Computed values

DFT (r2SCAN) gives Ni6Ru2Al7Si2 (space group No. 164) an E_f of -0.62 eV per atom.
r²SCAN+U gives PtTi16V7O40 (space group P-1) an E_f of -2.96 eV per atom.
DFT-PBEsol predicts that CuZr4Sn3Te4 (space group No. 111) has an E_f of -0.70 eV per atom.
DFT (r2SCAN) predicts that NdIr4B4 (space group P42/n) has an E_f of -0.63 eV per atom.
DFT (r2SCAN) predicts that Zr2NbSi2 (space group No. 127) has an E_f of -0.91 eV per atom.
r²SCAN+rVV10 gives RbGa4Ge (space group No. 31) an E_f of -0.02 eV per atom.
r²SCAN+D4 gives V6MoS14 (space group No. 176) an E_f of -1.03 eV per atom.
hybrid DFT (HSE06) gives CaAlSnN3 (space group No. 9) an E_f of -0.77 eV per atom.
DFT (r2SCAN) gives PdTlSi (space group P213) an E_f of -0.06 eV per atom.
DFT (r2SCAN) predicts that Al2VO4(PO4) (space group No. 5) has an E_f of -2.83 eV per atom.
DFT (r2SCAN) predicts that CsTa5W2Si14N28 (space group Pm) has an E_f of -1.19 eV per atom.
r²SCAN+rVV10 gives NaScS2 (space group R-3m) an E_f of -2.03 eV per atom.
r²SCAN+rVV10 gives Cs2ThCl4F2 (space group No. 12) an E_f of -2.99 eV per atom.
r²SCAN+rVV10 predicts that Nb3Se8Cl4 (space group No. 2) has an E_f of -0.97 eV per atom.
In the lab, TaC (face-centred cubic, Fm-3m) shows a formation enthalpy of -144.8 kJ/mol. DFT (r2SCAN) gives TaC (space group No. 139) an E_f of -0.26 eV per atom.
r²SCAN+rVV10 gives La3CdAlS7 (space group No. 173) an E_f of -2.00 eV per atom.